ωB97X-D3(BJ) gives gaseous SnH3(SMe)⁻ (doublet, anion of: trihydrido(methanethiolato)tin) a highest Hirshfeld spin population on one lone H on the central Sn of 0.17 and a Hirshfeld spin population on the methanethiolato ligand of 0.31.